crystal  space group  case  functional  remark  result
ScCu2GaO4  P-3m1  -  PET-OMat-S+D3(BJ) (machine-learned potential)  -  mean atomic volume 12.0 Å³/atom
LaCu4Pd  F-43m  -  revTPSS  -  formation energy per atom -0.24 eV atom⁻¹
Ca2O2BrCl  No. 12  -  rVV10  -  formation energy per atom -2.33 eV atom⁻¹
Hf3MgN4  No. 221  -  LDA  -  mean atomic volume 10.9 Å³/atom
CuPt3Co2  No. 123  -  mTASK  -  total magnetic moment per atom 0.89 Bohr magnetons per atom
Ta2Ca2BaO8  No. 160  -  r²SCAN  doubtful  mh* (harmonic average over directions) 2.788 m₀
Ga2CaS2Se2  No. 66  -  r2SCAN+rVV10  -  effective mass of electrons 0.43 m₀
Bi2Cu2O2SSe  No. 99  -1.2% axial strain in the [001] direction  r2SCAN+D4  -  mean atomic volume 16.4 Å³/atom
Mo3Nb5  No. 123  (100) in-plane biaxial strain of -2%  PBEsol  -  lowest q = 0 optical phonon frequency ν_opt (minus sign if imaginary) 56.18 cm⁻¹
Y2MgO4  No. 227  -  r²SCAN  -  density 4.407 g cm⁻³; ⟨dNN⟩ 2.150 Å; a-axis lattice constant 9.292 Å; mean distance d_avg of the 4 nearest atoms from the Mg site 2.101 Å
BaCsP  No. 129  -  PBEsol  -  mh* (harmonic average over directions) 0.968 m₀; shear modulus (VRH average) 5.49 GPa; polycrystalline Young's modulus (Hill) 14.79 GPa; elastic tensor component C11 28.34 GPa; elastic tensor component C12 4.47 GPa
WCo  P4/mmm  -  LDA  -  formation energy per atom -0.02 eV atom⁻¹